Simulation summary

| crystal | symmetry | theory | result |
|---|---|---|---|
| UTe4Br5 | P-1 | r2SCAN+rVV10 | conduction-band effective mass 24.00 mₑ |
| K₂CaSnSe₄ | I-42m | r2SCAN+rVV10 | E_hull 32 meV atom⁻¹; cohesive energy per atom 3.63 eV per atom; ρ 4.00 g/cm³; formation enthalpy with spin-orbit coupling -1.340 eV per atom |
| YNiAu | C2/m | DFT (r2SCAN) | elastic modulus c46 1.2 GPa |
| Cu3PTe4 | Pmn21 | hybrid DFT (HSE06) | calculated minimum vertical gap between the valence and conduction bands 0.38 eV; calculated band-gap energy (incl. SOC) 0.00 eV |
| C14H14CdN2O5S2 | C2/c | r2SCAN+rVV10 | dNN(N–Cd) 2.31 Å |
| RuAsP | Pmn2₁ | DFT (r2SCAN) | Ru 4d orbital occupancy per atom 7.3; barycentre of the filled part of the Ru 4d band referenced to the valence band edge Ev -2.50 eV; As 4s orbital occupancy per atom 1.6; barycentre of the filled part of the As 4s band referenced to the valence band edge Ev -10.86 eV; As 4p orbital occupancy per atom 3.3; barycentre of the filled part of the As 4p band referenced to the valence band edge Ev -3.46 eV |
| Rb₂CaCdP₂ | Ibam | r2SCAN+rVV10 shifted to the HSE06 gap | long-wavelength limit of the optical refractive index n∞ 2.53; electronic contribution to the dielectric constant 6.42; refractive index at 589 nm 3.01; double refraction at long wavelengths 0.146; birefringence at a wavelength of 589 nm 0.284; direct absorption onset at α = 1 μm⁻¹ 2.10 eV |
| Sc₆PdSe₂ | Pnma | DFT (r2SCAN) | cell volume per atom 21 Å³ per atom |
| Fr₂Se₃ | Cmc2₁ | r2SCAN+rVV10 | mh* along c 2.4 mₑ; effective hole mass parallel to a 3.8 mₑ; mh* along b 18 mₑ |
| Cs₆PbI₈ | R-3 | r2SCAN+rVV10 | mean Bader charge on cesium atoms 0.81 e; mean Bader charge on lead atoms 1.02 e; mean Bader charge on iodine atoms -0.74 e |
| ZrNbCu2Si4 | P4mm | DFT (r2SCAN) | reflectance at 450 nm 50 %; reflectance at 550 nm 51 %; reflectance at 633 nm 59 %; reflectance at 650 nm 58 % |
| MnRh₃Pt | P2₁/m | DFT (r2SCAN) | resistivity–mean free path product along the worst axis 16.9 ×10⁻¹⁶ Ω m² |